DFT-r2SCAN predicts that tetragonal CrB (I4_1/amd) has a ρ_calc of 6.33 g/cc, a decomposition energy (negative if stable) of -60 meV per atom, a cohesion energy of 5.26 eV atom⁻¹ and a N(E_F) of 0.47 per eV per atom. When it is measured, the density is 6200 kg/m³, or 6.2 g/cm³ (tetragonal).
r2SCAN+rVV10 predicts that InSiS3 (P-31m) has a ρ_calc of 3.63 g/cc, a decomposition energy (negative if stable) of -1 meV per atom and a cohesion energy of 4.07 eV atom⁻¹.
r2SCAN+U gives Pb2WO5 (lead tungsten oxide) (C2/m) an elastic shear modulus of 16 GPa and a tensile modulus of 42 GPa.
the study of a molecule's splitting in DFT (r2SCAN, on a path from the gas that only a learned potential relaxed) predicts that the (101) surface plane of ScMoGe (scandium molybdenum germanide) (Pnma) (remark: on (101)) has a DFT-r2SCAN reaction barrier for H2 dissociation starting from the free molecule and clean surface of 0 eV.
r2SCAN+rVV10 predicts that Sr5Cu2O8 (strontium copper oxide) (I4/mmm) has a net magnetization of 0.00 μB/atom.
DFT-r2SCAN predicts that Mg6Pb2Si (Immm) has a mean atomic volume of 24.7 Å3/atom.
r2SCAN+rVV10 gives Ba3Nb2S7 (I4/mmm) a formation energy of -1.87 eV atom⁻¹.
DFT-r2SCAN gives the Th4GeAs3(100) surface (Pm-3m) (remark: on the Th2GeAs side of (100), next to Ge and Th) an activation barrier E_a for N2(ads) dissociation calculated with the r2SCAN functional of 0.91 eV, a DFT-r2SCAN reaction barrier for N2 dissociation starting from the free molecule and clean surface of 0.57 eV, an energy of dissociatively adsorbed N2 with adjacent fragments, using the r²SCAN functional of -1.20 eV and a r2SCAN transition-state energy for N2 dissociation of 0.566 eV.